Computed values

bare TiN(100), band of the Mo-Cl stretch of Cl bonded to Mo and Ti (mixed with the motion of the slab's own bonds; 2 modes per cell) at the reacting site after the step MoO2Cl2 → MoO2Cl* + Cl*, 1.2 nm² cell / DFT (PBEsol) (remark: not checked against measurements; the product may have lower forms; less sure, as it couples to atoms that were held) / per-cell infrared absorption intensity for light polarized normal to the surface 20 km/mol
aminated monoclinic HfO2(001), with 3.8 bridging NH2 and 3.8 bridging OH per nm², band of the wag of NH2 bonded to two Hf (mixed with the twist of NH2 bonded to two Hf; one mode per cell) at the reacting site before the step N-H* + SiMe3(NMe2) → N-SiMe3* + HNMe2, 1.1 nm² cell / DFT (PBEsol) (remark: not checked against measurements; rough, from few k-points) / total in-plane IR intensity per cell (both components added) 310 km/mol
β-Si3N4(10-10) with 4.5 NH2/nm² and 4.5 NH/nm², band of the rock of CH3 bonded to N (the highest in wavenumber of 3 such; 3 modes per cell) at the reacting site after the step N-H* + Hf(NMe2)4 → N-Hf(NMe2)3* + HNMe2, supercell cross-section 1.3 nm² / DFT (PBEsol) (remark: not checked against measurements; the product may have lower forms; rough, from few k-points) / total in-plane IR intensity per cell (both components added) 180 km/mol
α-cristobalite SiO2(101) slab bearing 4.9 single silanols (≡Si-OH) per square nanometer of surface, band of the skeletal bend at N bonded to two C and Hf (mixed with the skeletal bend at Hf bonded to three N and two O; bend of OH bonded to Hf and Si; the 3rd highest in wavenumber of 3 such; one mode per cell) at the reacting site after the step O-H* + Hf(NEt2)4 → O-Hf(NEt2)3* + HNEt2, supercell cross-section 1.6 nm² / DFT (PBEsol) (remark: not checked against measurements; the product may have lower forms; rough, from few k-points) / total in-plane IR intensity per cell (both components added) 23 km/mol
amorphous InGaZnO4 with 6.9 OH/nm², band of the skeletal bend at SiH2 bonded to N and O (mixed with the skeletal bend at C bonded to three C and N; rock of CH3 bonded to C; one mode per cell) at the reacting site before the step O-SiH2(NHtBu)* + H2O → O-SiH2(OH)* + tBuNH2 (earlier: SiH2(NHtBu)2 binds at O-H and loses NHtBu as tBuNH2), supercell cross-section 1.2 nm² / rev-vdW-DF2 (remark: not checked against measurements; one small patch, and a learned potential made the glass) / per-cell infrared absorption intensity for light polarized normal to the surface 1.5 km/mol
otherwise H-covered Si(001)-2×1, band of the wag of BH2 bonded to Ge and Si (mixed with the bend of SiH bonded to B and two Si; one mode per cell) at the reacting site after the step BH3(g) → BH2* + H* (at the two atoms of one dimer (bare Si and bare Ge)), 2.4 nm² cell / DFT (PBEsol) (remark: not checked against measurements; other bonds also changed, which the equation doesn't show; the product may have lower forms) / per-cell infrared absorption intensity for light polarized normal to the surface 3.4 km/mol
pristine Ru(0001) slab, band of the twist of CH2 bonded to three Ru (mixed with the antisymmetric Ru-C stretch of CH2 bonded to three Ru; one mode per cell) at the reacting site after the step Me* → CH2* + H* (earlier: Me is adsorbed alone), supercell cross-section 1.0 nm² / rev-vdW-DF2 (remark: not checked against measurements; the product may have lower forms) / per-cell infrared absorption intensity for light polarized normal to the surface 0.0 km/mol
hydroxylated monoclinic ZrO2(001) slab carrying 7.5 bridging OH groups per square nanometer, band of the bend of OH bonded to Hf and two Zr (mixed with the bend of OH bonded to two Zr; the higher in wavenumber of 2 such; one mode per cell) at the reacting site after the step O-H* + HfCl4 → O-HfCl3* + HCl, supercell cross-section 1.1 nm² / r2SCAN+rVV10 (remark: not checked against measurements; the product may have lower forms) / per-cell infrared absorption intensity for light polarized normal to the surface 68 km/mol
OH-terminated 4H-SiC(0001) (one OH per surface Si atom), band of the bend of OH bonded to Si (mixed with the rock of CH3 bonded to N; the highest in wavenumber of 4 such; one mode per cell) at the reacting site after the step O-H* + Hf(NMe2)4 → O-Hf(NMe2)3* + HNMe2, supercell cross-section 1.0 nm² / r2SCAN+rVV10 (remark: not checked against measurements; an idealized termination; the product may have lower forms) / per-cell infrared absorption intensity for light polarized normal to the surface 51 km/mol
clean α-Al2O3(0001) surface, band of the antisymmetric deformation of CH3 bonded to Si (the higher in wavenumber of 2 such; one mode per cell) at the reacting site after the step SiMe3Cl → SiMe3* + Cl*, supercell cross-section 1.4 nm² / r2SCAN+rVV10 (remark: not checked against measurements; other bonds also changed, which the equation doesn't show; the product may have lower forms) / per-cell infrared absorption intensity for light polarized normal to the surface 1.5 km/mol
pristine Mo(110) slab, band of the antisymmetric deformation of CH3 bonded to three Mo (mixed with the umbrella of CH3 bonded to three Mo; the lower in wavenumber of 2 such; one mode per cell) at the reacting site after the step InMe3 → InMe2* + Me*, supercell cross-section 1.1 nm² / rev-vdW-DF2 (remark: not checked against measurements; the product may have lower forms) / per-cell infrared absorption intensity for light polarized normal to the surface 2.5 km/mol
saturated AlN(10-10) with one Al–NH2 bond per topmost Al and one N–H bond per topmost N, band of the Al-N stretch of NH2 bonded to Al (one mode per cell), supercell cross-section 0.9 nm² / r2SCAN+rVV10 (remark: not checked against measurements) / per-cell infrared absorption intensity for light polarized normal to the surface 140 km/mol